DFT results

Q: What does DD-r²SCANH give for Nd₃LiSiS₇ (#173) (remark: 4f levels left out)?
A: The DD-r²SCANH direct–fundamental gap difference Eg,dir − Eg is 0.11 eV.

Task: estimate the DD-r²SCANH with spin-orbit coupling result for CdTi4(AsO4)6 (P-1).
Answer: DD-r²SCANH direct–fundamental gap difference Eg,dir − Eg 0.00 eV

Q: What does DD-r²SCANH with spin-orbit coupling give for As₂O₅ (#92)?
A: The DD-r²SCANH direct–fundamental gap difference Eg,dir − Eg is 0.00 eV.

Task: estimate the DD-r²SCANH with spin-orbit coupling result for LiInS₂ (lithium indium sulfide) (#141).
Answer: DD-r²SCANH direct–fundamental gap difference Eg,dir − Eg 0.63 eV